Computed values

K2LiPaO4 (P2/m) / r²SCAN / main component V$_{zz}$ of the EFG tensor at Li: -0.184 ×10²¹ V/m² / η$_Q$(Li): 0.21 / modulus of the lithium nuclear quadrupole coupling e²Qq/h: 0.178 MHz / highest zero-field quadrupole resonance frequency of the Li nuclei: 0.090 MHz / main component V$_{zz}$ of the EFG tensor at Pa: 54.1 ×10²¹ V/m² / η$_Q$(Pa): 0.46